Q: What does revTPSS give for gamma-TiCu in #129 (under uniaxial strain of +1.5% in the [110] direction, other dimensions fixed)?
A: The density of states within about 0.2 eV of the Fermi level is 0.621 states/eV per atom and the mean Fermi velocity is 3.739 10⁵ m/s.

Q: What does GGA-PBEsol give for 15R-carborundum (uniaxial strain ε = +1% along [0001])?
A: The hole mass (harmonic mean over directions) is 0.694 m_e, the energy relative to the unstrained cell is 1.720 meV/atom and the uniaxial stress, positive in tension is 5.316 GPa.
Measurements on unstrained SiC (α, P63mc) find a hole mass of 1 m_e (weighted average).

Task: estimate the HSE06@PBE result for monoclinic ordered MoS$_{0.25}$Se$_{1.75}$ in #6 (biaxially strained by +0.75% in the (001) plane).
Answer: theoretical smallest direct gap 1.565 eV

Q: What does MACE-MPA-0 (machine-learned potential) give for rhombohedral Br1 Mg2 P1 in #166 (remark: without LO-TO splitting)?
A: The top optical phonon is 292 cm⁻¹.

Task: estimate the rev-vdW-DF2 result for trigonal Ge2 Mg1 Te5 Ti1 in #156 (+2.25% shear, axes [1-100] and [0001]).
Answer: density of states within about 0.2 eV of the Fermi level 0.409 states/eV per atom, spin polarisation near the Fermi level 31.95 %, largest spin moment on one atom 0.246 μB, energy relative to the unstrained cell 0.347 meV/atom and shear stress 0.190 GPa

Q: What does GGA-PBEsol give for a sheet of AlGa2Sb3Se9 (remark: doubtful)?
A: The electron affinity is 5.03 eV.

Q: What does PBE+D3(BJ) give for Cd2SeTe in R3m (remark: doubtful: it includes the strain energy of another functional's geometry)?
A: The energy relative to the P-3m1 structure is -67.15 meV/atom.

Q: What does DFT-LDA give for orthorhombic As3 In4 N1 in #25?
A: The density of states within about 0.2 eV of the Fermi level is 0.052 states/eV per atom.

Task: estimate the GFN1-xTB (tight binding) result for BAs in P63mc (on the lattice of BP).
Answer: shear modulus (Hill average) 149.9 GPa, Young's modulus (Hill average) 372.2 GPa, elastic constant C11 460.8 GPa, elastic constant C12 145.4 GPa and elastic constant C13 100.2 GPa
Measurements on unstrained BAs (cubic, F-43m) find a Young's modulus of 388 GPa (single crystal). Measurements on unstrained BAs (zincblende, F-43m) find a shear modulus of 128 GPa (single crystal, averaged).

Q: What does GGA-PBE give for tetragonal As1 Cu2 Mn1 in #141?
A: The net moment is 0.00 μB per atom.

Task: estimate the GGA-PBEsol result for MgZnO2 in P3m1 (-0.75% biaxial strain in the (0001) plane) (remark: without LO-TO splitting).
Answer: top optical phonon 543 cm⁻¹

Task: estimate the rVV10 result for L12-ordered Cu$_3$Ag.
Answer: density of states within about 0.2 eV of the Fermi level 0.282 states/eV per atom